DFT results

Formula, Symmetry, Case, Method, Volume [Å³ per atom]
NaSnCl₃, "Pm, no. 6", -, LDA, 30
Ag2AlBO4, I-4, -, PBEsol, 11
IrNiCu₂, "C2/m, no. 12", -1% equibiaxial strain in (100), HSE06, 12
TaWMo₄CoIr, "Pmm2, no. 25", -, MACE-MPA-0 (machine-learned potential), 15